DFT results

* AsSe2 (C2, #5): HSE03 theoretical Eg^dir 1.965 eV
* Bi4V2O11 (P-1, #2), O_i (q = 0) defect, simulation box of 34 atoms: HISS theoretical widest gap in the density of states around EF 3.973 eV, theoretical occupied-unoccupied gap 3.973 eV
* Sr3BiS4 (I4/mmm), neutral H interstitial, 32-atom cell: r2SCAN+SOC density of states within about 0.4 eV of the Fermi energy 0.125 states/eV per atom
* D022 VPd3 (I4/mmm): HSEsol density of states within about 0.4 eV of the Fermi energy 0.388 states/eV per atom, spin polarization near the Fermi level 13.82 %, largest local magnetic moment (spin contribution) 1.250 Bohr magnetons
* ZrTiGe2O8 (010) surface (Cmm2, #35), 9.8 Å thick layer: HSE06 EA 5.2 eV
* K3VO4 (tripotassium orthovanadate) (I-42m, #121), (100)-oriented surface, 8.3 Å thick layer: HISS theoretical band gap 4.7 eV
* Pd6Pt2Zn3Cd (I4mm, #107): PBEsol volume per atom 14 Å^3/atom
* Ge3Si6C (Imm2), neutral Si vacancy (site 4 of 6), 50-atom cell, from the pure elements: r2SCAN+SOC (remark: doubtful: it includes the strain energy of another functional's geometry) defect formation energy 2.1 eV